Computed values

## tin iridium telluride SnIrTe [P2_1/c]
G0W0 with spin-orbit coupling results
theoretical energy band gap: 0.44 eV

## rock-salt TiN [Fm-3m]
r2SCAN meta-GGA results
shear modulus G: 202 GPa
Young modulus: 495 GPa
experimental value: shear modulus = 192 GPa (cubic), Young's modulus = 450 GPa (298 K)

## Hf3 O10 Se2 Zr3(31-1) slab [Pc]
r²SCAN+rVV10 results
surface formation energy: 1.31 J/m^2

## K2(HCO3)F·H2O [P2_1/m]
r²SCAN+rVV10 results
formation energy from the elements: -1.75 eV atom⁻¹

## Zr-Mo-Re-Os compound Zr2MoRe2Os [Cmcm]
r2SCAN meta-GGA results
magnetic moment: 0.00 μB/atom

## RbIn31 [I4/mmm]
r2SCAN meta-GGA results
D_calc: 6.96 g/cm^3
formation energy with respect to competing phases: 46 meV/atom
N(EF): 0.41 per eV per atom

## C3 N6 Y2 [C2/m]
r2SCAN meta-GGA results
D_calc: 2.74 g/cm^3
formation energy with respect to competing phases: 14 meV/atom
E_coh: 6.36 eV atom⁻¹

## niobium phosphide NbP [P6_3/mmc], (10-10) face
r2SCAN meta-GGA results
work function φ: 4.57 eV

## spinel ZnGa2O4 [Fd-3m]
DD-r²SCANH with spin-orbit coupling results
Eg^dir − Eg (DD-r2SCANH): 0.19 eV

## Sc2SiTe [R-3m]
r2SCAN meta-GGA results
specific surface energy of the easiest face in its most favourable termination: 0.67 J/m^2
work function Φ for the most stable facet and termination: 4.26 eV
plan-view Si share of the lowest-surface-energy plane: 24 %

## K2MgSiS4 [P42/mcm]
r²SCAN+rVV10 results
remark: with most of the surface rearranged
elongation of the equilibrium crystal shape: 1.36
equilibrium morphology flatness: 1
area fraction of the dominant facet family in the Wulff shape: 52 %
⟨γ⟩_Wulff: 0.41 J/m^2
E_form (5 nm NP): -1.251 eV atom⁻¹
Wulff crystal sphericity: 0.88

## PdSn2 [F-43m], neutral Pd vacancy, Pd-rich
r2SCAN meta-GGA results
energy of formation: 0.17 eV

## tin oxide Sn5O6 [P2_1/c]
HSE06 hybrid DFT results
theoretical energy band gap: 2.46 eV

## Ac1 Cl1 F5 I1 Pb2 [C2]
r²SCAN+rVV10 results
bulk modulus: 46 GPa

## barium gallium selenide BaGa2Se4 [I422]
r²SCAN+rVV10 results
D_calc: 4.93 g/cm^3
formation energy with respect to competing phases: 8 meV/atom
E_coh: 3.99 eV atom⁻¹
experimental value: BaGa2Se4 (SrAl2Se4 type, Cccm): density = 4.78 g/cm³ (directly measured density)

## Cs2GaAlSe4 [C2]
HSE06 hybrid DFT results
theoretical energy band gap: 3.55 eV

## Al1 La1 O6 Te1 [P-31c]
r2SCAN meta-GGA results
volume: 13.0 Å³ per atom

## Ba2 Mg1 O7 Si2 [P-42_1m]
HSE06 hybrid DFT results
volume: 15.2 Å³ per atom

## K-Ti-W-Bi compound KTi2W5Bi [P4/nmm]
r²SCAN+rVV10 results
volume: 20.6 Å³ per atom

## Cl1 H2 In2 N1 S2 [Pmmn]
HSE06+D3 results
volume: 16.6 Å³ per atom

## ZnMoN2 [P63mc]
r2SCAN meta-GGA results
D_calc: 7.51 g/cm^3
formation energy with respect to competing phases: 16 meV/atom
E_coh: 4.58 eV atom⁻¹

## barium gold oxide BaAu2O2 [I4_1/amd]
r2SCAN meta-GGA results
shear modulus G: 17 GPa
Young modulus: 46 GPa

## Pd-Pt-Zn-Pb compound PdPtZnPb [Cmcm]
a learned potential, on a structure that the potential relaxed and DFT didn't results
volume of the MLFF-optimized structure without DFT optimization: 17.08 Å³ per atom
MLFF formation energy E_form of the MLFF-optimised structure without DFT re-optimisation: -0.379 eV atom⁻¹
ML-potential decomposition energy (negative if stable, structure relaxed by the potential and not by DFT): 85 meV/atom

## CsCl-type TlCl
r²SCAN+rVV10 results
magnetic moment: 0.00 μB/atom

## barium lanthanum aluminum nitride BaLa9Al2N8 [P4mm]
GGA-PBEsol results
shear modulus G: 45 GPa
Young modulus: 115 GPa

## RbHf4N5 [R-3m]
r2SCAN meta-GGA results
volume: 13.3 Å³ per atom

## barium zirconium tungsten oxide Ba2ZrWO6 [Fm-3m]
r2SCAN meta-GGA results
shear modulus G: 88 GPa
Young modulus: 227 GPa

## Ag1 Au1 Ge1 Ra1 S4 [P2_1]
HSE06 with spin-orbit coupling where it matters, averaged at 300 K, over all directions results
HSE06 mean hole effective mass mh*: 0.59 mₑ

## Cu1 F1 Mg1 O4 S1 [P-1]
derived from HSE06, and from the study of self-trapping (r²SCAN, with the carrier's self-interaction removed), with any spin-orbit correction results
theoretical bandgap with any SOC correction, minus the depth of the hole polaron level: 1.44 eV

## O3 Rb2 Si1 [Cmce], helium interstitial
r2SCAN meta-GGA results
remark: in a cell of 24 atoms
Eb of one added He atom: -0.30 eV
relaxation volume of one He interstitial: 23.6 Å^3

## B5 C1 Mn6(100) slab [Amm2]
r2SCAN meta-GGA results
surface formation energy: 2.28 J/m^2

## Al3VO6 [Pna21]
r²SCAN+U results
bulk modulus: 210 GPa